First-principles data

[r2SCAN on r2SCAN+rVV10 geometries] bare monoclinic HfO2(001), surface Hf atom (bonded to 6 O, and to O of the adsorbate; 1.1 Å below the adsorbate-free surface's top heavy atom) beside intact adsorbed acetylacetone (enol), coverage 0.95 per nm² (remark: the surface is metastable, as it has a lower form; at best metastable, as a reacted form is lower; a bond of the surface opens): Bader charge of Hf (ground state) = 2.63 e, Bader charge of Hf (with the core hole, counting its charge) = 2.77 e